[PET-OMat-S (machine-learned potential)] SnSiGe2 in C2/m, -2% biaxial strain in the (001) plane: average volume per atom = 25.0 Å3/atom
[PET-OMat-S (machine-learned potential)] CdMnS₂ in Cm: average volume per atom = 24.1 Å3/atom